Computed values

Formula, Space group, Case, Method, Median mean free path (MFP) of heat-conducting phonons [nm], Median vg of heat-carrying phonons [km s⁻¹], Median relaxation time of heat-carrying phonons [ps]
BaMn2(P2O7)2, "P-1, #2", at 300 kelvin, r2SCAN+U, 12, 2.6, 5.2